Calculated properties

Task: estimate the MACE-MPA-0 (machine-learned potential) result for the (110) surface of Rh5Cu (space group C2/m) (10.2 Å film).
Answer: surface energy γ 2.37 J/m²

Q: What does r2SCAN+SOC give for the (100) surface plane of C₄HfNb₂V (space group I4/mmm) (film 8.9 angstroms in thickness) (remark: doubtful: it includes the strain energy of another functional's geometry)?
A: The surface energy γ is 1.43 J/m².

Q: What does r2SCAN+D4 give for the (110) surface plane of AuCa₂N (space group Cmcm) (film 3.4 angstroms in thickness) (remark: doubtful: it includes the strain energy of another functional's geometry)?
A: The surface energy γ is 0.95 J/m².

Task: estimate the LDA result for the (100) surface plane of IrO₄Rb₄ (space group I4/m) (film 12.2 angstroms in thickness) (remark: not the ground state; doubtful: it includes the strain energy of another functional's geometry).
Answer: surface energy γ 0.69 J/m²

Task: estimate the HSEsol result for the (111) surface of Sc6Ga2N (space group Fm-3m) (5.0 Å film) (remark: doubtful: it includes the strain energy of another functional's geometry).
Answer: surface energy γ 1.44 J/m²

Task: estimate the r²SCAN result for the (010) surface plane of SbZr (space group Cmcm) (film 5.2 angstroms in thickness).
Answer: surface energy γ 0.91 J/m²

Task: estimate the EAM (force field) result for the (110) surface plane of Heusler AlPd₂Ti (space group Fm3̄m) (film 6.6 angstroms in thickness).
Answer: surface energy γ 1.32 J/m²

Q: What does GGA-PBEsol give for the (001) surface plane of GeSc (space group Pnma) (film 10.8 angstroms in thickness)?
A: The surface energy γ is 1.78 J/m².

Q: What does HSE give for the (110) surface plane of L-FMg₂N (film 4.4 angstroms in thickness)?
A: The surface energy γ is 2.45 J/m².

Task: estimate the HSE result for the (110) surface plane of Cr₄Ga (space group I4/m) (film 9.0 angstroms in thickness) (remark: doubtful: it includes the strain energy of another functional's geometry).
Answer: surface energy γ 3.56 J/m²

Task: estimate the HSE result for the (101) surface plane of Cu₄Pt₅W (space group P4/mmm) (film 10.9 angstroms in thickness) (remark: doubtful: it includes the strain energy of another functional's geometry).
Answer: surface energy γ 2.06 J/m²

Task: estimate the LDA result for the (100) surface plane of AlAs₂B (space group P4̄m2) (film 12.8 angstroms in thickness) (remark: doubtful: it includes the strain energy of another functional's geometry).
Answer: surface energy γ 1.01 J/m²

Q: What does SCAN+rVV10 give for the (101) surface of Ru2PtAl3 (space group P4/mmm) (11.4 Å film) (remark: doubtful: it includes the strain energy of another functional's geometry)?
A: The surface energy γ is 2.93 J/m².

Q: What does SevenNet-0 (machine-learned potential) give for the (010) surface plane of C₅Hf₆O (space group C2/m) (film 9.8 angstroms in thickness)?
A: The surface energy γ is 3.33 J/m².

Task: estimate the PET-MAD-S 1.6 (machine-learned potential) result for the (10-10) surface of Y3RhGa3Sn2 (space group P-62m) (6.2 Å film).
Answer: surface energy γ 1.06 J/m²

Task: estimate the HISS result for the (11-20) surface of MoRu7 (space group P-6m2) (4.1 Å film) (remark: doubtful: it includes the strain energy of another functional's geometry).
Answer: surface energy γ 3.28 J/m²

Task: estimate the HSE result for the (110) surface plane of Se₄Ti₃ (space group C2/m) (film 6.7 angstroms in thickness) (remark: doubtful: it includes the strain energy of another functional's geometry).
Answer: surface energy γ 0.70 J/m²

Q: What does SG4 give for the (100) surface plane of AlPt₈ (space group I4/mmm) (film 16.5 angstroms in thickness) (remark: doubtful: it includes the strain energy of another functional's geometry)?
A: The surface energy γ is 2.51 J/m².

Task: estimate the r2SCAN+D3(BJ) result for the (100) surface plane of As₂In₄PSb (space group I4̄2m) (film 15.4 angstroms in thickness).
Answer: surface energy γ 1.08 J/m²

Q: What does r²SCAN give for the (110) surface plane of BrF₃PdRb₂ (space group Amm2) (film 7.2 angstroms in thickness) (remark: doubtful: the cells may differ in a second way, such as a distortion that only some of them made, so their differences needn't come from the stated change)?
A: The surface energy γ is 0.25 J/m².

Q: What does HSE give for the (11-20) surface of In2Ga2PSb3 (space group R-3m) (7.9 Å film) (remark: doubtful: it includes the strain energy of another functional's geometry)?
A: The surface energy γ is 0.28 J/m².

Q: What does optB88-vdW give for the (001) surface plane of Au₆CuIn₂ (space group P4₂/mnm) (film 4.0 angstroms in thickness) (remark: doubtful: it includes the strain energy of another functional's geometry)?
A: The surface energy γ is 0.95 J/m².

Task: estimate the r2SCAN+D3(BJ)-ATM+SOC result for the (001) surface plane of Ir₅Rh₄ (space group Immm) (film 22.8 angstroms in thickness) (remark: doubtful: it includes the strain energy of another functional's geometry).
Answer: surface energy γ 3.29 J/m²

Q: What does MACE-MPA-0 (machine-learned potential) give for the (001) surface of Pt6Ni5P (space group Immm) (17.2 Å film)?
A: The surface energy γ is 1.78 J/m².